First-principles data

Formula & Case & Method & Remark & F 1s XPS chemical shift referenced to the F atom bonded to C in the free CF$_2$ molecule [eV] & ΔBE_initial(F 1s) vs. F bonded to C in CF$_2$(g) [eV] & Final-state effect on the F 1s core-electron binding energy shift from F bonded to C in gaseous CF$_2$ [eV] \\
\hline
amorphous HfO$_2$ with 6.7 OH groups/nm² & F atom (bonded to C) of intact adsorbed CF2, θ = 0.84 nm⁻² & r2SCAN ΔSCF on r2SCAN+rVV10 geometries & not checked against measurements; one small patch, and a learned potential made the glass; partly dissociated, with a bond stretched by over 18%; at best metastable, as a reacted form is lower; a bond of the surface opens & -4.79 & -2.76 & -2.03 \\